DFT-LDA gives a neutral Mn-on-Si antisite in YMn4Si2 [Cmmm] (28-atom cell, from the pure elements) (remark: doubtful: it includes the strain energy of another functional's geometry) a formation energy E_f of 2.52 eV.
PET-MAD-S 1.6+D3(BJ) (machine-learned potential) predicts that rhombohedral ordered Ga₀.₃₇₅Al₀.₆₂₅Sb [R3m] has a formation enthalpy of -0.22 eV atom⁻¹.
SevenNet-l3i5 (machine-learned potential) predicts that La6As3BiSb2 [C2/m] has a v_t (polycrystal) of 2.070 km/s and a Debye temperature (elastic) of 214.7 K.
r2SCAN meta-GGA predicts that a (100)-oriented surface of orthorhombic ordered Ga₀.₂Al₀.₈P₀.₄As₀.₆ [Imm2] (t_film = 7.9 Å) has an E_vac − E_CBM of 4.15 eV.
HSE06 hybrid DFT gives Mg substituting for Zn (site 1 of 2) in Cd2Zn3O5 [R-3m] (1 in 12) an energy of substitution of -2.73 eV.
SG4 predicts that HfZrSe3 [R-3] has a N(E) within ~0.4 eV of E_F of 0.489 states/eV per atom.
DFT (PBEsol) gives a (11-20)-oriented surface of rhombohedral sodium lithium strontium phosphide Na₂Li₂SrP₂ [R-3m] (t_film = 8.8 Å) an ionization potential of 3.44 eV.
SevenNet-l3i5 (machine-learned potential) gives the (110) surface of CaMg5La4 [P4/mmm] (11.1 Å film) an E_surf of 0.50 J/m2.
HSE06 hybrid DFT gives a (001)-oriented surface of monoclinic zinc zirconium fluoride Zn₂ZrF₈ [C2/m] (t_film = 4.3 Å) an E_vac − E_CBM of 2.75 eV.
r2SCAN meta-GGA gives K2PbSn2Se4 [C2/m] a formation enthalpy of -0.83 eV atom⁻¹.
r2SCAN+D3(BJ)-ATM gives a (100)-oriented surface of tetragonal ordered In₀.₂Al₀.₈P [I-4] (t_film = 17.5 Å) an ionization potential of 5.24 eV.
DFT (PBEsol) gives the (010) surface of Cr2Ag2SbS6 [C2/m] (10.7 Å film) an E_surf of 0.54 J/m2.
SevenNet-l3i5 (machine-learned potential) predicts that Au6CuSn12 [R-3] has a K_0 of 56 GPa.
SOGGA predicts that a (110)-oriented surface of tetragonal niobium telluride Nb₅Te₄ [I4/m] (t_film = 21.8 Å) has a work function of 3.80 eV.
HSE06 hybrid DFT predicts that rhombohedral ordered Ba₀.₅Ca₀.₅ [R-3m] has a N(E) within ~0.4 eV of E_F of 1.171 states/eV per atom.
PET-OMat-S (machine-learned potential) gives Pb substituting for In (next to 1 P and 3 S) in In5P3S3 [Pm] (1 in 15) an energy of substitution of 1.28 eV.
AM05 gives tetragonal Pd₇MgAs₂Te₂ [I4/mmm] a N(E) within ~0.4 eV of E_F of 0.415 states/eV per atom.
r2SCAN meta-GGA gives a (10-10)-oriented surface of hexagonal Ti-Ir-In compound Ti₃Ir₂In₃ [P-62m] (t_film = 19.0 Å) a work function of 4.17 eV.
r2SCAN-L predicts that tetragonal Pd-Al compound Pd₂Al [I4/mmm] has a N(E) within ~0.2 eV of E_F of 0.361 states/eV per atom and an average Fermi velocity of 7.148 10⁵ m/s.
r2SCAN meta-GGA predicts that tetragonal molybdenum vanadium oxide Mo₂VO₆ [P4₂/mnm] has a N(E) within ~0.4 eV of E_F of 0.400 states/eV per atom, a DOS spin polarization near E_F of 27.37 % and a largest local magnetic moment (spin contribution) of 1.207 Bohr magnetons.
BEEF-vdW predicts that a neutral Ni-on-Ge antisite in Mn2Ni5Ge [Pbam] (32-atom cell, from the pure elements) (remark: doubtful: it includes the strain energy of another functional's geometry) has a formation energy E_f of 0.12 eV.
WC predicts that a Cd dopant on a Ga site (CdGa) (next to 4 As) in orthorhombic ordered GaP₀.₃₇₅As₀.₃₇₅Sb₀.₂₅ [Amm2] (1 of 16 replaced) (remark: doubtful: it includes the strain energy of another functional's geometry) has an energy of substitution of 0.80 eV.
DFT-LDA predicts that a neutral Mn monovacancy (VMn) in ilmenite-type sodium manganese trichloride (supercell of 30 atoms) has a net spin magnetic moment per cell of 23 Bohr magnetons and a largest local magnetic moment (spin contribution) of 4.303 Bohr magnetons.
HSE06 hybrid DFT predicts that a Se dopant on a S site (SeS) (4-fold site) in triclinic scandium sulfide Sc₃S₄ [P-1] (1 of 16 replaced) has an energy of substitution of 0.44 eV.
r2SCAN meta-GGA predicts that TaNbAl2 [P4/mmm] has a lattice constant a of 3.986 angstrom and a c lattice constant of 4.180 angstrom.
rVV10 gives monoclinic ZrS₂Br₂ [C2/m] a formation enthalpy of -1.42 eV atom⁻¹.
DD-r2SCANH gives monoclinic ZnCd₅S₃Te₃ [Cm] a calculated largest energy gap near the Fermi level of 1.953 eV and a calculated HOMO-LUMO gap of 1.953 eV.
rMS-RPBEl gives a N dopant on a C site (NC) (site 4 of 5) in trigonal WNbSi₃C₅ [P3m1] (1 of 20 replaced) a N(E) within ~0.4 eV of E_F of 0.311 states/eV per atom.
HSE06 hybrid DFT gives a neutral Se monovacancy (VSe) (site 1 of 4) in monoclinic ordered Cd₀.₇₅Hg₀.₂₅Se [Pm] (supercell of 32 atoms) a calculated largest energy gap near the Fermi level of 1.706 eV and a calculated HOMO-LUMO gap of 1.706 eV.
DFT (PBEsol) gives a neutral Al monovacancy (VAl) (site 2 of 3) in monoclinic Al₃Ga₃As₅Sb [Pm] (pure-element reservoirs, 24-atom supercell) (remark: doubtful) a formation energy E_f of 2.26 eV.
WC predicts that cubic Ti-Mo compound TiMo₃ [Fm-3m] has a N(E) within ~0.4 eV of E_F of 0.827 states/eV per atom.
DFT-LDA gives a Cu dopant on a Ti site (CuTi) in cubic Laves phase Co₂Ti (1 of 8 replaced) a N(E) within ~0.4 eV of E_F of 1.407 states/eV per atom.